Computed values

With r2SCAN+rVV10, we obtain for a random alloy of Mo0.75Ta0.25Se2 (space group P63/mmc) a mixing energy of 6.4 meV/atom, an interaction parameter of 0.102 eV per shared site, a density of 7.28 g/cm³ and a volume above Vegard's law of -0.8 %.

Calculations on the random-alloy phase of Ag₀.₅Cu₁.₅O (space group Pn3̄m) with r²SCAN yield a mixing energy of -8.3 meV/atom, an interaction parameter of -0.067 eV per shared site, a density of 6.56 g/cm³ and a volume above Vegard's law of 0.2 %.